According to LAK on r2SCAN geometries, an O atom (bonded to 3 In and 1 Ga; to 2 In and 1 Ga without the defect; 3.90 Å from the defect) at an O vacancy (charge 0; the missing O was bonded to 3 In; nearest metals In at 1.9 Å, In at 2.1 Å, In at 2.4 Å, Ga at 3.3 Å and Ga at 3.6 Å) in InGaZnO4 (amorphous, low density, 4.75 g/cm³) (remark: such values missed their lab check; a learned potential made the glass) has a nuclear quadrupole coupling constant C_Q of ¹⁷O of 2.99 MHz.